With RPBE//rev-vdW-DF2, we obtain for the reaction SiH4* + Cl* → SiH3* + HCl* on Si-terminated CoSi2(111) precovered with 9.9 Cl per nm² (supercell area of 1.12 nm²) (remark: the surface itself rearranges; the layer rearranges into a lower form than its reference; the layer has a lower arrangement that the search missed; the barrier may be too high, as the path starts above the reactants' lowest state; the layer rearranges into a higher form than its reference, and a lower one may exist; may include a further rebuilding of the surface) an activation barrier from the separately adsorbed reactants of 3.36 eV.
Calculations on the Langmuir-Hinshelwood step O* + C5H5* → OH* + cyclo[CCHCHCHCH]* on the (100) facet of Ir with rev-vdW-DF2 (remark: not checked against measurements) yield a reaction energy (each species adsorbed separately) of 0.54 eV.
Calculations on a gold substitutional on aluminum (Au_{Al}) in AlN (charge +1, spin 3/2, about C3v symmetry, nucleus: Au with 4 N at 2.11 to 2.12 Å, part of the defect and with the most spin) with PBEsol on HSE06 geometries (remark: transition-metal guests' couplings missed their lab check; the orbital term is left out, and may be large) yield an isotropic ¹⁹⁷Au hyperfine coupling a of -63.1 MHz and an axial ¹⁹⁷Au hyperfine coupling b (A∥ = a + 2b) of -0.37 MHz.
With r2SCAN on HSE06 geometries, we obtain for a carbon substitutional on oxygen complexed with a titanium substitutional on zirconium (C_{O}–Ti_{Zr}) in monoclinic ZrO2 (P21/c) (charge -1, spin 1/2, on the O site with 4 Zr at a mean 2.21 Å, about C1 symmetry, nucleus: Zr with 6 O at 2.04 to 2.30 Å and 1 C at 2.35 Å, 2.35 Å from the atom with the most spin) (remark: not checked against measurements; this charge is never the stable one) a quadrupole coupling eQVzz/h of ⁹¹Zr of -22.2 MHz.
Calculations on a single aluminum adatom on aluminum (111) with cobalt on a quarter of the top-layer lattice sites with transition-state theory on RPBE with PBEsol's prefactor (remark: not checked against measurements; the adatom is partly embedded, or the surface buckles under it; the clean slab's structure differs between functionals; the added element's arrangement is assumed; the prefactor is assumed, and may be tenfold off) yield a rate per path of exchange with a surface atom (25 °C) of 5.2e-07 s⁻¹, a rate per path of exchange with a surface atom (100 °C) of 0.0036 s⁻¹, a rate per path of exchange with a surface atom (250 °C) of 86 s⁻¹ and a rate per path of exchange with a surface atom (400 °C) of 23000 s⁻¹.
With hybrid DFT (HSE06), we obtain for N on O's site near the interface of amorphous SiO2 on amorphous InGaZnO4 (0.8 Å into the amorphous InGaZnO4 from interface 1, at a site bonded to 1 Ga + 1 In + 1 Si) (remark: one site in one model; a metastable level; the glass itself may hold the carrier; this method missed its lab check) a transition level above valence band of amorphous InGaZnO4 (0/-1) of 2.18 eV, a transition level below conduction band of amorphous InGaZnO4 (0/-1) of 0.44 eV, a transition level above valence band of amorphous SiO2 (0/-1) of 2.56 eV and a transition level below conduction band of amorphous SiO2 (0/-1) of 4.91 eV.
With RPBE, we obtain for regular network Al-O bond near the interface of a-SiO2 with an a-Al2O3 overlayer (0.6 Å into the amorphous Al2O3 from interface 1, total charge 0, reaction: among the atoms of Al-O + HF, a step that breaks Al-O, Al-O, Al-F and O-H and forms Al-F, Al-F, O-H and O-H) (remark: one path at one site in one model; not checked against measurements) an energy of the initial state relative to the neutral site alone and HF in the gas of -0.42 eV and an energy of the final state relative to the neutral site alone and HF in the gas of -0.32 eV.
Calculations on a surface Cu atom (bonded to O, and to Zn of the adsorbate; 1.2 Å below the adsorbate-free surface's top heavy atom) beside reacted ZnEt2 (split into C2H5Zn (on Cu and O) and C2H5O (with O from the slab, with no bond to the surface)) on clean Cu2O(111) (adsorbate coverage of 0.81 per nm²) with r2SCAN on r2SCAN+rVV10 geometries (remark: another termination may be more stable; the surface is metastable, as it has a lower form; includes a rearrangement of the slab; other products may be lower) yield a Bader charge of Cu (ground state) of 0.16 e and a Bader charge of Cu (with the core hole, counting its charge) of 0.68 e.
Calculations on Mo((CH3)3CN)2(N(CH3)2)2 adsorbed on Mo(321) precovered with 16.2 B per nm² (supercell area of 1.67 nm²) with rev-vdW-DF2 (remark: this method missed its lab check on clean surfaces; an adsorbed state may be short-lived) yield an adsorption energy (negative if bound) of -4.21 eV.
Calculations on Si–Si bond rupture in aqueous medium with F⁻ as the etching species (silicon represented by the cluster SiF3–SiH2F) (3 added explicit waters, c(etchant) = 1 mol/L, along the associative path) with ωB97M-V/SMD//B3LYP-D4 (remark: this method missed its lab check) yield an electronic energy of the first intermediate relative to the separated reactants (adduct) of -113.3 kJ/mol, an electronic energy of the second transition state relative to the separated reactants (Si-O forms) of -102.2 kJ/mol, an electronic energy of the second intermediate relative to the separated reactants (adduct) of -110.6 kJ/mol, an electronic energy of the third intermediate relative to the separated reactants (with the bond broken and a new group on the center) of -51.7 kJ/mol, an electronic energy of the fourth transition state relative to the separated reactants (2 H transfers) of -37.9 kJ/mol and an electronic energy of the product complex relative to the separated reactants of -225.7 kJ/mol.
With r2SCAN+rVV10, we obtain for the reaction AlCH3(g) + H* → AlH(CH3)* (insertion in a surface bond) at a surface N atom on hydrogen-covered GaN(000-1) (H on 3 of every 4 surface atoms, 1.05 nm² slab cell) a length of the new Al-N bond in the product of 2.00 Å and a length of the new Al-H bond in the product of 1.62 Å.
With DFT (r2SCAN), we obtain for an In atom (bonded to 5 O; 3.01 Å from the defect) at an O vacancy holding one H (charge -1; as H on metal; the missing O was bonded to 3 In and 1 Ga; nearest metals In at 1.8 Å, Ga at 1.9 Å, In at 2.4 Å, In at 2.8 Å and In at 3.4 Å) in amorphous In-Ga-Zn oxide (In:Ga:Zn = 10:1:1) (remark: not checked against measurements; a learned potential made the glass; it may ionize in a larger cell; metals trap two of the electrons, and in HSE06 such forms are almost never as stable as charge +1; without the cell's charged background, about 0.2 eV higher per unit of positive charge; with the core hole its sign may differ) an initial-state In 1s binding-energy shift (relative to its element's mean in the defect-free film) of 0.00 eV and an initial-state In 1s binding-energy shift (relative to the same atom without the defect) of 0.04 eV.
With HSE06 on r2SCAN+rVV10 geometries, we obtain for an anatase cell of 16 TiO2 units with 4 of its Ti sites occupied by Sb and 1 left vacant (space group P1, fully optimized lattice, most stable atomic arrangement found) (remark: not checked against measurements) a calculated band gap of 4.16 eV.
With harmonic transition-state theory on optB88-vdW//rev-vdW-DF2, we obtain for CCCHCHO(ads) → CHCHCC(ads) + O(ads) on the Rh(100) surface (remark: the same calculation in rev-vdW-DF2 missed its lab check on barriers) a log10 of the forward rate constant in s⁻¹ (200 °C) of 0.7, a log10 of the forward rate constant in s⁻¹ (300 °C) of 2.8, a log10 of the forward rate constant in s⁻¹ (400 °C) of 4.3 and a log10 of the backward rate constant in s⁻¹ (300 °C, per site at unit coverages) of 0.9.
With r2SCAN+rVV10//rev-vdW-DF2, we obtain for Ti(N(CH3)2)2Cl adsorbed on Al-terminated Al3Ti(110) precovered with 8.6 C per nm² (1.4 nm² cell) (remark: the same calculation in rev-vdW-DF2 missed its lab check on clean surfaces; the surface itself rearranges; the layer rearranges into a higher form than its reference, and a lower one may exist; an adsorbed state may be short-lived; the layer has a lower arrangement that the search missed; may include a further rebuilding of the surface) a formation energy (against Ti(s), CH4(g), NH3(g), HCl(g) and H2(g)) of -2.33 eV and a change in adsorption energy from the clean surface (positive if weaker) of -1.97 eV.
With r2SCAN-D4//ωB97X-D3(BJ) (ωB97X-V for some structures), we obtain for the product complex of the gas-phase ligand exchange NiH(tmeda)Cl + SiH4 → NiH2(tmeda) + SiH3Cl (triplet; tmeda: tetramethylethylenediamine) (remark: not checked against measurements; a ground state's spin is unsure) an enthalpy at 298 K relative to the separated reactants of 43.0 kJ/mol.
Calculations on a carbon substitutional on silicon (C_{Si}) in β-Si3N4 (net magnetization 0 μB (q = -2), 1 μB (q = -3)) with hybrid DFT (HSE06) (remark: one charge is never the lowest (negative U); from an extrapolated curve; such values missed their lab check) yield a relaxation energy (charge -3, from the geometry of charge -2) of 2.86 eV.
With r2SCAN+rVV10, we obtain for Sr/Zr co-doped CaTiO3 perovskite (1 Sr replacing Ca and 1 Zr replacing Ti per 8 f.u.) (SG P1, 1 SQS cell, unstressed) (remark: not checked against measurements) a share of O in the valence band edge of 0.95 and a share of Ti in the conduction band edge of 0.94.
With dielectric-dependent r2SCAN hybrid on r2SCAN geometries, we obtain for germanium impurity on a carbon site at a pure-edge Lomer dislocation in C (Fd-3m) (Burgers vector 1/2⟨110⟩, line along ⟨110⟩, glide plane (001), core structure: 5/7 ring, one defect per 10.1 Å of line) (remark: the same calculation in r2SCAN missed its lab check in Si; the crystal between the cell's cores is strongly sheared) a binding energy to the dislocation (positive if they attract, charge 0) of 5.62 eV.
With DD-r2SCAN + one-dimensional multiphonon theory with HSE06 coupling, we obtain for a scandium substitutional on cerium (Sc_{Ce}) in ceria (CeO2) (net magnetization 1 μB (q = 0), 0 μB (q = -1)) (remark: from an extrapolated curve; such values missed their lab check badly, and real capture can be far faster) a direct multiphonon capture cross-section at 300 K (electron capture at charge 0) of 4.1e-20 cm².
With PBEsol on HSE06 geometries, we obtain for a tungsten substitutional on hafnium (W_{Hf}) in ZrHfO4 (Pc) (polar orthorhombic phase, Hf and Zr in alternate (001) planes, charge 0, spin 1, about C1 symmetry, nucleus: W with 7 O at 2.03 to 2.26 Å, part of the defect and with the most spin) a net spin on the atom (in its Voronoi cell) of 1.377 electrons.
With hybrid DFT (HSE06), we obtain for a cobalt substitutional on silicon (Co_{Si}) in Si2N2O (Cmc21) (charge -1, spin 2, about C1 symmetry, nucleus: Si with 1 O at 1.63 Å and 3 N at 1.68 to 1.74 Å, 3.06 Å from the atom with the most spin) (remark: the isotropic part lacks core polarization) an isotropic ²⁹Si hyperfine coupling a of -2.13 MHz and an axial ²⁹Si hyperfine coupling b (A∥ = a + 2b) of -0.58 MHz.
Calculations on a C dangling bond (backed by three C) near the interface of SiO2 on diamond(111) (0.7 Å into the diamond from interface 1, total charge 0, reaction: C• + H2 → C-H + H) with LC-ωPBE + transition-state theory with a kT/h prefactor (remark: one path at one site in one model; not checked against measurements) yield a log10 of the zero-point-corrected forward rate per second (at 125 °C) of 5.7, a log10 of the zero-point-corrected forward rate per second (at 400 °C) of 8.9, a log10 of the zero-point-corrected reverse rate per second (at 125 °C) of 4.6 and a log10 of the zero-point-corrected reverse rate per second (at 400 °C) of 8.2.
With ωB97M-V//ωB97X-D3(BJ), we obtain for an intermediate of the gas-phase ligand exchange NbCp(CO)4 + AlH3 → NbH(CO)4 + AlH2Cp (spin multiplicity 1, containing both the breaking and the forming bonds) (remark: not checked against measurements) an enthalpy at 298 K relative to the separated reactants of 37.0 kJ/mol.
With RPBE-D3//r2SCAN+rVV10, we obtain for Zr(NEtMe)4 adsorbed on fluorinated rutile SnO2(110), with 4.7 terminal F and 4.7 bridging F per nm² (associative (non-dissociative) adsorption at 0.58 nm⁻²) (remark: not checked against measurements; a lower structure may have been missed; depends on the slab's thickness; at best metastable, as a reacted form is lower in r2SCAN+rVV10) an adsorption energy (negative if bound) of -3.23 eV.
With DD-PBE0 on HSE06 geometries, we obtain for a fluorine substitutional on oxygen complexed with the hydrogen interstitial (F_{O}–H_{i}) in zircon-type ZrSiO4 (charge -1, spin 1/2, about C1 symmetry, nucleus: H with 1 Si at 1.46 Å, part of the defect, 2.7 Å from the atom with the most spin) an isotropic ¹H hyperfine coupling a of -7.96 MHz, an axial ¹H hyperfine coupling b (A∥ = a + 2b) of 6.26 MHz and a net spin on the atom (in its Voronoi cell) of 0.048 electrons.
With r2SCAN on HSE06 geometries, we obtain for a cadmium substitutional on germanium (Cd_{Ge}) in rutile GeO2 (P42/mnm) (charge -1, spin 1/2, about D2h symmetry, nucleus: O with 2 Ge at 1.79 Å and 1 Cd at 2.11 Å, 2.11 Å from the atom with the most spin, mean of 2 alike) a net spin on the atom (in its Voronoi cell) of -0.004 electrons.
Calculations on near-interface P_Si in SiO2/4H-SiC (polar faces) (5.8 Å deep in 4H-SiC, interface 1, Si-face (0001) 4H-SiC/SiO2) with hybrid DFT (HSE06) (remark: one site in one model; shallow levels aren't counted) yield a stable charge across the gap of 4H-SiC of 1 e.
Calculations on the reaction Ga-O-H* + SiMe3(NMe2) → Ga-O-SiMe3* + HNMe2 (next cycle's ligand exchange; following O-H* + GaMe3 → O-GaMe2* + CH4 and then O-GaMe2* + H2O → O-GaMe(OH)* + CH4 and then O-GaMe(OH)* + H2O → O-Ga(OH)2* + CH4; the grafted Ga is bonded to one O and one OH of the surface) on α-cristobalite SiO2(101) with a single-silanol density of 4.9 nm⁻² (cell area 1.63 nm²) with r2SCAN+rVV10 (remark: not checked against measurements; includes a rearrangement of the surface; the starting surface has a lower form) yield an adsorption energy before reaction (negative if bound) of -1.45 eV.
With DFT (r2SCAN), we obtain for an H atom (of a hydroxyl; nearest O at 0.984 and 1.87 Å; its O has Ga at 1.92 Å (which has 3 O), Zn at 2.09 Å (4 O), Zn at 2.11 Å (4 O)) at an O vacancy holding two H (charge +2; as one H on metal and a hydroxyl; the missing O was bonded to 1 Ga and 3 Zn; nearest metals Ga at 1.6 Å, Zn at 2.1 Å, Zn at 2.1 Å, Zn at 2.6 Å and In at 3.4 Å) in a-InGaZnO (In:Ga:Zn = 1:3:6) (remark: such values missed their lab check, which had only other elements; a learned potential made the glass) a quadrupole coupling C_Q of ²H of 0.241 MHz and a field-gradient asymmetry η of 0.05.
Calculations on the reaction Zr(CH3)2* → Zr(CH3)* + CH3* on Al-terminated D023-ZrAl3(110) with harmonic transition-state theory on r2SCAN+rVV10//rev-vdW-DF2 (remark: the same calculation in rev-vdW-DF2 missed its lab check on barriers; the saddle has no imaginary mode on a rigid slab) yield a log10 of the forward rate constant in s⁻¹ (200 °C) of 2.8, a log10 of the forward rate constant in s⁻¹ (300 °C) of 4.8, a log10 of the forward rate constant in s⁻¹ (400 °C) of 6.3 and a log10 of the backward rate constant in s⁻¹ (300 °C, per site at unit coverages) of 7.4.
With LAK ΔSCF on r2SCAN geometries, we obtain for a W atom (bonded to 1 O at 2.31 Å and 10 W at 2.58 to 3.25 Å; bonded to the added O; 2.2 Å into the electrode from the electrode's outer plane) at interstitial O (2.5 Å into the electrode from the electrode's outer plane) in a stack of m-HfO2(010) sandwiched by W(110) electrodes (remark: atoms' shifts narrowly missed their lab check; one small model of the interface) a core-level W 4f binding-energy shift (relative to the same atom without the defect) of 0.30 eV.